Task: estimate the DFT-LDA result for ordered Si<sub>0.5</sub>Ge<sub>0.5</sub> in P3m1, no. 156 (+3% equibiaxial strain in (0001)) (remark: doubtful: the gap is so narrow that the bands may be crossed or inverted).
Answer: theoretical band gap 0.11 eV
As measured, Si0.5Ge0.5 (alloy, amorphous) has an optical gap of 1.43 eV (film, hydrogenated a-Si,Ge:H, about 50 at.% Ge, magnetron sputtered, Tauc plot).

Task: estimate the HSE06@PBE result for Ca3ReH7 in P63/mmc.
Answer: theoretical band gap 2.42 eV

Q: What does HSE06 hybrid DFT give for AcBr<sub>3</sub> (actinium(III) bromide) in P6<sub>3</sub>/m, no. 176?
A: The theoretical band gap is 5.20 eV.

Q: What does TPSS give for CoPt in P63/mmc (spins alternating (0001) planes)?
A: The theoretical band gap is 0.00 eV.
In the lab, CoPt (P4/mmm) shows a band gap of 0 eV (metallic, no gap).

Task: estimate the HSE03 result for nitratine (NaNO3) in R-3c (-2% biaxial strain in the (0001) plane).
Answer: theoretical band gap 4.65 eV

Q: What does HSE06 hybrid DFT give for HfZr<sub>2</sub>TiO<sub>8</sub> in I-42m, no. 121?
A: The theoretical band gap is 5.01 eV.

Q: What does r2SCAN meta-GGA give for Y<sub>2</sub>Pd<sub>2</sub>Pb in P4/mbm, no. 127 (+0.5% [001] uniaxial strain)?
A: The theoretical band gap is 0.00 eV.

Task: estimate the r2SCAN meta-GGA result for S (elemental sulfur) in Pm-3m, no. 221.
Answer: theoretical band gap 0.00 eV
Experimentally, S (Fddd) has a band gap of 2.5 eV.

Task: estimate the GGA-PBE result for Na<sub>6</sub>S<sub>5</sub>O in P31m, no. 157.
Answer: theoretical band gap 0.96 eV

Task: estimate the HSE06 hybrid DFT result for Na4AlVO6 in F222.
Answer: theoretical band gap 2.92 eV

Q: What does GW (G₀W₀@PBEsol) give for ordered Ga<sub>0.75</sub>Al<sub>0.25</sub>N in P3m1, no. 156 (-1.6% [0001] uniaxial strain)?
A: The theoretical band gap is 3.71 eV.
Experimentally, Ga0.75Al0.25N (alloy) has an optical gap of 4.2 eV (film, nanostructure, 10 K, approximate absorption edge, waveguide layer in GaN quantum dot heterostructure, photoluminescence excitation).

Task: estimate the HSE06@PBE result for Sn2CO2 in I-4m2 (at 3 GPa).
Answer: theoretical band gap 1.47 eV

Q: What does HSE06 hybrid DFT give for Hf<sub>2</sub>ZrTiO<sub>8</sub> in P-42m, no. 111 (-1% equibiaxial strain in (001))?
A: The theoretical band gap is 5.18 eV.

Q: What does SCAN give for CeAuSb2 in P4/nmm?
A: The theoretical band gap is 0.00 eV.
Experimentally, it has a band gap of 0 eV (a metal, no gap).

Q: What does GW (G₀W₀@PBE) give for ordered Hf<sub>0.25</sub>Zr<sub>0.75</sub>O<sub>2</sub> in P-4m2, no. 115 (+1.6% (001) biaxial strain, out-of-plane dimension fixed)?
A: The theoretical band gap is 5.35 eV.

Task: estimate the HSE06@PBE result for SiO2 in Ama2 (-2% biaxial strain in the (100) plane).
Answer: theoretical band gap 7.58 eV
As measured, unstrained SiO2 (amorphous, fused silica) has a band gap of 9.0 eV (298 K).

Task: estimate the GW (G₀W₀@PBE) result for SnPtS<sub>4</sub> in P2/m, no. 10 (-2% equibiaxial strain in (100)).
Answer: theoretical band gap 1.80 eV

Q: What does GW (G₀W₀@PBE) give for cubic strontium tin oxide (at 2.5 GPa)?
A: The theoretical band gap is 3.30 eV.
As measured, SrSnO3 (Pnma) at ambient pressure has a band gap of 3.93 eV.

Task: estimate the GGA-PBEsol result for IrIn6Si2O8 in Fm-3m (-3.6% biaxial strain in the (001) plane).
Answer: theoretical band gap 0.00 eV

Q: What does GGA-PBE give for Fe<sub>5</sub>CoNi<sub>4</sub> in P2/m, no. 10?
A: The theoretical band gap is 0.00 eV.

Task: estimate the HSEsol result for Sc<sub>2</sub>AlN<sub>3</sub> in P-3m1, no. 164.
Answer: theoretical band gap 1.35 eV

Task: estimate the SCAN result for Hf₂TiRuN₄ (hafnium titanium ruthenium nitride) in Pmmm.
Answer: theoretical band gap 0.00 eV

Q: What does GGA-PBEsol give for ScN (scandium(III) nitride) in Fm-3m, no. 225 (at 9 GPa)?
A: The theoretical band gap is 0.00 eV.
In the lab, ScN (Fm-3m) at ambient pressure shows a band gap of 0.9 eV.

Task: estimate the GFN1-xTB (tight binding) result for WTiSSe<sub>3</sub> in P3m1, no. 156 (+1% equibiaxial strain in (0001)).
Answer: theoretical band gap 0.00 eV

Q: What does PBE+D3(BJ) give for Sn<sub>3</sub>As<sub>4</sub> in I-43d, no. 220 (remark: doubtful: the gap is so narrow that the bands may be crossed or inverted)?
A: The theoretical band gap is 0.09 eV.

Q: What does rev-vdW-DF2 give for TiV<sub>2</sub> in Fd-3m, no. 227 (+0.75% [111] uniaxial strain)?
A: The theoretical band gap is 0.00 eV.

Task: estimate the GGA-PBEsol result for hcp elemental cadmium (at 3 GPa).
Answer: theoretical band gap 0.00 eV
In the lab, Cd (P63/mmc) at ambient pressure shows a band gap of 0 eV (a metal, no gap).

Task: estimate the GGA-PBEsol result for K4CdP2 in R-3m.
Answer: theoretical band gap 0.86 eV

Task: estimate the rev-vdW-DF2 result for Mn2AsP2 in P63/mmc (+2.25% biaxial strain in the (11-20) plane).
Answer: theoretical band gap 0.00 eV

Task: estimate the HSE06 hybrid DFT result for 4H-ZnS in P63mc.
Answer: theoretical band gap 3.52 eV
Measurements on ZnS (P63mc) find a band gap of 3.85 eV (4H).

Q: What does HSE06@PBE give for CaCd2ZnO4 in P1?
A: The theoretical band gap is 2.06 eV.

Q: What does HSE03 give for ordered In<sub>0.5</sub>Al<sub>0.5</sub>P in R3m, no. 160 (+2% (0001) biaxial strain, out-of-plane dimension fixed)?
A: The theoretical band gap is 1.67 eV.
Measurements on In0.5Al0.5P (alloy, F-43m) find a smallest direct gap of 2.61 eV (film, 6e+17 carriers per cm³, p-type cladding layer in laser structure, photoreflectance).